First-principles data

| Compound | Space group | System | Functional | Energy of formation of the defect with the Fermi energy at the gap centre, in the growth limit that favours it [eV] |
|---|---|---|---|---|
| Mo2SiS6 | Cmm2 | Ta on Mo's site | the study of a defect (r2SCAN+rVV10, against HSE06's band edges) | -0.14 |